formula  symmetry  case  functional  remark  result
the gas-phase dissociative ionization e⁻ + SbMe2Ph → SbMe2⁺ + Ph + 2 e⁻  -  -  B2GP-PLYP-D3(BJ)//ωB97X-D3(BJ)  not checked against measurements  thermochemical threshold at 0 K 10.50 eV
W  Im-3m  adsorbed atomic N on the (110) surface, unreconstructed, with the step along [1-11], on the vicinal (5 4 -1) surface with terraces 11.6 Å wide, one N per 8.2 Å of step, with N at the step, bonded to 2 W of the step's foot, 1 W of the terrace and 1 W of the step's edge  DFT-PBEsol  not checked against measurements; on a coarse k-mesh; may be a saddle  site energy referenced to the most favourable position at the step 0.39 eV